La3Si2 (P4/mbm, tetragonal) | r2SCAN (remark: the magnetic order is undecided) | largest atomic moment 0.12 μB | magnetisation 0.06 T | size of the spin polarisation at Fermi level 33 % | lead of parallel spins over the best other order 4 meV per magnetic atom
Cu2Al2Si5Se6S4 (C2) | r²SCAN+rVV10 | density 3.48 g/cm³ | energy above competing phases 37 meV/atom | cohesive energy 4.20 eV/atom
MgCoGa2 (P2_1/c, monoclinic) | r2SCAN | shear modulus 63 GPa | Young's modulus 156 GPa
Ca4Ta2O9 (P2_1/c, monoclinic) | r2SCAN | net moment 0.00 μB per atom